Calculated properties

| Compound | Symmetry | Case | Theory | Remark | Result |
|---|---|---|---|---|---|
| H-terminated GaN(0001) | - | reaction In(CH3)3(g) + H* → In(CH3)2* + CH4(g) (exchange with a surface group; the molecule's C atom bonds to the surface group's H atom, and the rest of the molecule stays on the surface) at a surface Ga atom, 3/4 ML H, 1.05 nm² supercell | r²SCAN+rVV10 | other bonds change too | Bader partial charge of the reacting gallium atom at the transition state 0.87 e; Bader partial charge of the reacting hydrogen atom at the transition state 0.08 e; Bader partial charge of the reacting indium atom at the transition state 1.31 e; Bader partial charge of the reacting carbon atom at the transition state -0.37 e |
| Ia-3 In₂O₃ with 9.5×10²⁰ F atoms/cm³ occupying 2.08% of the O positions | - | non-SOC calculation, ordered array of neutral impurities, host at its undoped r2SCAN lattice constants | r2SCAN meta-GGA | the same calculation in HSE06 missed its lab check | calculated Δ(EC − EV) of the pristine host with the same density n of jellium-compensated electrons -0.020 eV; blue shift of the absorption edge of the undoped host at the same electron concentration in jellium 1.206 eV; conductivity effective mass of the undoped host with an equal electron concentration in jellium 0.388 m_0; Drude plasma frequency of the pristine host with the same electron concentration and a uniform compensating background 1.84 eV |
| zinc-blende AlP | F-43m | Be on Al's site, charge -1, no free-carrier scattering, 1e20 defects/cm³ | r²SCAN + T-matrix and Boltzmann transport | this method missed its lab check on dopants that give free carriers; the defect's scattering is probably a little low | average rate of phonon scattering by defects at 1 THz 0.017 ns⁻¹; average rate of phonon scattering by defects at 1.5 THz 0.097 ns⁻¹; average rate of phonon scattering by defects at 2 THz 0.35 ns⁻¹; average rate of phonon scattering by defects at 3 THz 2.6 ns⁻¹; average rate of phonon scattering by defects at 4 THz 14 ns⁻¹; average rate of phonon scattering by defects at 6 THz 54 ns⁻¹ |
| benzaldehyde adsorbed on bare monoclinic WO3(001) | - | molecular adsorption, coverage 0.92 nm⁻² | rev-vdW-DF2//r²SCAN+rVV10 | - | adsorbate binding energy Eb (more negative = stronger binding) -1.20 eV |
| aqueous-phase Si–O bond scission by HF + H₃O⁺ in the SiO₂ model cluster Si(OSiH₃)₃-OH | - | reactants plus 3 explicit H2O, preformed etchant complex conc. 1 M, associative mechanism, alt. to lowest path found | PBE0-D3(BJ)/SMD//B3LYP-D4 | this method missed its lab check | effective activation Gibbs energy at 25 °C (maximum rise above the lowest preceding minimum, reactants included) 82.3 kJ mol⁻¹ |
| neutral Pd atom interacting with a neutral Pb atom in vacuum | - | CM-frame energies, classical scattering off the repulsive wall of the lowest electronic state found | scalar-relativistic r²SCAN | not checked against measurements | σm at 100 eV 5.74 Å²; σm at 300 eV 3.79 Å²; σm at 1000 eV 2.18 Å²; σm at 3000 eV 1.22 Å² |
| a-GaZnO (Ga:Zn = 1:2) | - | Zn atom (bonded to 3 O; to 4 O without the defect; 2.36 Å from the defect) at an O vacancy (charge +2; the missing O was bonded to 1 Ga and 3 Zn; nearest metals Ga at 2.1 Å, Zn at 2.2 Å, Zn at 2.4 Å, Zn at 3.1 Å and Zn at 3.1 Å) | r2SCAN meta-GGA | such values missed their lab check; a learned potential made the glass | ⁶⁷Zn NMR quadrupolar coupling parameter C_Q 52.5 MHz; asymmetry ηQ of the quadrupole coupling tensor 0.69 |
| O vacancy near the amorphous Al₂O₃/β-Ga₂O₃(2̄01) interface | - | 3-coordinated site (all Al) in amorphous Al₂O₃, 5.4 Å away from interface 2 | HSE06 hybrid DFT | one site in one model; one charge is only metastable; not converged with the cell's size; a lower structure may be missing; this method missed its lab check | +2/0 trap level above the valence band edge of amorphous Al₂O₃ 3.58 eV; energy from the +2/0 transition level up to the amorphous Al₂O₃ CBM 1.86 eV |
| S substituting for Si at the metastable form of the coincidence interface of C54 TiSi2(001) with N-terminated wurtzite AlN(000-1) | - | one solute atom per 0.79 nm², matched at 4:9 surface cells, rotated by 0.1°, AlN strained by 2.5% and 1.9%, with a the shortest axis and c the longest | r2SCAN meta-GGA | this method missed its lab check; an idealized interface, with no sites tried inside the AlN; the clean interface may be only metastable; the conductor would break within itself first; includes a transfer of charge that parted faces wouldn't have | Rice-Wang strengthening energy per solute atom (positive = strengthening, negative = embrittling), solute remaining on the AlN surface 0.73 eV; change in work of separation per unit area, solute on the AlN fracture surface 0.15 J/m^2 |
| gas-phase reaction ZrFCl3 → ZrFCl2 + Cl | - | - | PBE0-D3(BJ) | not checked against measurements | bond dissociation enthalpy at 298 K 477.7 kJ mol⁻¹; ΔrS(298 K, 1 bar) 141 J/(mol K) |
| a-Si₃N₄ slab terminated by NH₂ (4.3 nm⁻²) and NH (4.3 nm⁻²) | - | RuO4 adsorbed on a full inhibitor layer of HCOOH (bound by HCOOH + NH2* → CHO2* + NH3; 4.3 per nm²), less one molecule per cell,, 1.16 nm² surface unit cell | HSE06-D3(BJ)//r²SCAN+rVV10 | not checked against measurements; one patch of a glass that a learned potential made; the slab has a lower form | ΔE_ads for the molecularly adsorbed state (negative = stable) -0.61 eV |
| the gas-phase dissociative electron attachment e⁻ + GeH(NMe2)2 → GeH(NMe2) + NMe2⁻ | - | - | r²SCAN-D4//ωB97X-D3(BJ) | not checked against measurements | Eth (thermochemical, 0 K) 0.86 eV |
| gaseous Zn(NHMe)2 | - | name: bis(methylamido)zinc | CCSD(T)//ωB97X-D3(BJ) | not checked against measurements; the ion is at best metastable | adiabatic electron affinity -0.28 eV; negative-ion vertical detachment energy 0.85 eV |
| cleavage of the Ge–Ge bond in GeF₃-GeH₃ (Ge cluster model) by F⁻ in aqueous solution | - | plus 3 explicit H2O, etchant conc. 1 M, proceeding associatively | PBE0-D3(BJ)/SMD//B3LYP-D4 | this method missed its lab check | relative Gibbs energy of the post-reaction complex (25 °C, separated reactants as zero) 1.7 kJ mol⁻¹ |
| rutile TiO₂ with 2 Ti replaced by Ga and 2 by Ta in a supercell of 8 formula units | - | most stable ordering identified (Cm), optimized at zero stress | r²SCAN+rVV10 | not checked against measurements | proportion of the valence band edge derived from oxygen states 0.99; Ti contribution to the conduction band minimum 0.75; O contribution to the conduction band minimum 0.09; Ga contribution to the conduction band minimum 0.08; Ta contribution to the conduction band minimum 0.08 |
| elementary step C₂H₅* + * → CH₃* + CH₂* on Al-terminated Al₃Ti(110) | - | - | harmonic transition-state theory on rev-vdW-DF2 | this method missed its lab check on barriers | log10(kf/s⁻¹) at 200 °C -3.5; log10(kf/s⁻¹) at 300 °C -0.7; log10(kf/s⁻¹) at 400 °C 1.4; base-10 logarithm of the per-site reverse rate constant in s⁻¹ at 300 °C and unit coverages -1.0 |